First-principles data

the reaction CNC(CH2)NC* → CH2CNC* + CN* on Ru(0001) precovered with 3.9 N per nm², 1.02 nm² cell; harmonic transition-state theory on optB88-vdW//rev-vdW-DF2 (remark: the same calculation in rev-vdW-DF2 missed its lab check on clean surfaces' barriers; the layer rearranges into a higher form than its reference, and a lower one may exist; the search may have missed a lower arrangement of the layer); log10(k<sub>f</sub>/s⁻¹) at 200 °C 2.7; log10(k<sub>f</sub>/s⁻¹) at 300 °C 4.6; log10(k<sub>f</sub>/s⁻¹) at 400 °C 6.0; log10 of the reverse reaction rate per site in s⁻¹ at unit coverages and 300 °C 4.6
surface reaction NH<sub>2</sub>_ads → NH_ads + H_ads on single-crystal Mo(110); harmonic transition-state theory on RPBE//rev-vdW-DF2; log10(k<sub>f</sub>/s⁻¹) at 200 °C 8.2; log10(k<sub>f</sub>/s⁻¹) at 300 °C 9.1; log10(k<sub>f</sub>/s⁻¹) at 400 °C 9.7; log10 of the reverse reaction rate per site in s⁻¹ at unit coverages and 300 °C 0.9